Calculated properties

KNb2Cl11 in P-1 was studied in r2SCAN+rVV10, where its calculated E$_P$ at the smallest direct gap equals 0.00 eV.